Compound  System  Method  Remark  Result
amorphous In-Zn-O with In:Zn = 1:2  Zn atom (bonded to 5 O at 2.04 to 2.35 Å), quenched, defect-free, sample ID 5  r²SCAN  such values missed their lab check; a learned potential made the glass  quadrupole coupling C_Q of ⁶⁷Zn -16.2 MHz; field-gradient asymmetry η 0.85
amorphous Ga-Zn-O with Ga:Zn = 1:2  Zn atom (bonded to 4 O; 3.54 Å from the defect) at an O vacancy (charge +2; the missing O was bonded to 1 Ga and 3 Zn; nearest metals Ga at 1.8 Å, Zn at 2.2 Å, Zn at 2.3 Å, Zn at 2.3 Å and Zn at 3.1 Å)  LAK on r²SCAN geometries  such values missed their lab check; a learned potential made the glass  quadrupole coupling C_Q of ⁶⁷Zn -27.9 MHz
amorphous Ga-Zn-O with Ga:Zn = 1:5  Zn atom (bonded to 4 O at 1.96 to 2.01 Å), quenched, defect-free, sample ID 3  r²SCAN  such values missed their lab check; a learned potential made the glass; the sign means little, as η is near 1  quadrupole coupling C_Q of ⁶⁷Zn 7.7 MHz; field-gradient asymmetry η 0.94
non-crystalline In–Ga–Zn oxide with [In]:[Ga]:[Zn] = 2:1:3  Zn atom (bonded to 4 O at 1.95 to 2.05 Å), quenched, defect-free, sample ID 3  r²SCAN  such values missed their lab check; a learned potential made the glass  quadrupole coupling C_Q of ⁶⁷Zn -17.4 MHz; field-gradient asymmetry η 0.64
amorphous In-Zn oxide (In:Zn = 1:5)  Zn atom (bonded to 4 O; 3.53 Å from the defect) at an O vacancy holding two H (charge 0; as two H on metals; the missing O was bonded to 2 In and 2 Zn; nearest metals Zn at 2.1 Å, Zn at 2.1 Å, In at 2.2 Å, In at 2.8 Å and Zn at 3.2 Å)  r²SCAN  such values missed their lab check; a learned potential made the glass  quadrupole coupling C_Q of ⁶⁷Zn 8.4 MHz; field-gradient asymmetry η 0.88
amorphous Ga-Zn-O with Ga:Zn = 1:1  Zn atom (bonded to 4 O at 1.94 to 2.14 Å) (the lower in coupling of 2 such), quenched, defect-free, sample ID 4  HSE06 on r²SCAN geometries  such values missed their lab check; a learned potential made the glass  quadrupole coupling C_Q of ⁶⁷Zn 18.4 MHz